First-principles data

DFT (PBEsol) predicts that Al3BP4 (P-43m) has an extraordinary minus ordinary refractive index of 0.000. GLLB-SC predicts that zinc-blende SiC has a calculated energy gap of 2.50 eV. When it is measured, the band gap is 2.4 eV (beta). r2SCAN meta-GGA gives the (001) surface of HfZrO4 (P21) (10.5 Å film) a conduction band minimum below the vacuum level of 1.19 eV. vdW-DF-cx predicts that Nb-site Bi (Bi_Nb) in WNbS2Se2 (P3m1) (1/4 substitution) has an electronic DOS in a window of about ±0.4 eV centered on the Fermi energy of 0.267 states/eV per atom.